Q: What does DD-PBE0 on HSE06 geometries give for the v_Si-O_C complex in 4H-silicon carbide (space group P6_3mc) (4H polytype, charge 0, spin 1, on the hexagonal site of C and the quasi-cubic site of Si, about Cs symmetry, nucleus: C with 3 Si at 1.82 to 1.83 Å, 3.3 Å from the atom with the most spin)?
A: The isotropic ¹³C hyperfine coupling a is 61.8 MHz, the axial ¹³C hyperfine coupling b (A∥ = a + 2b) is 18.5 MHz and the net spin on the atom (in its Voronoi cell) is 0.427 electrons.

Task: estimate the DD-PBE0 on HSE06 geometries result for the point defect Mg_C in carbon (C) (space group Fd-3m) (charge -1, spin 1/2, about C3v symmetry, nucleus: C with 4 C at 1.52 to 1.54 Å, 3.68 Å from the atom with the most spin, mean of 3 alike).
Answer: isotropic ¹³C hyperfine coupling a 7.07 MHz, axial ¹³C hyperfine coupling b (A∥ = a + 2b) 1.54 MHz and net spin on the atom (in its Voronoi cell) 0.010 electrons